Ge1 Sb3 Te6 (R3); rev-vdW-DF2; magnetic moment 0.0 μ_B/atom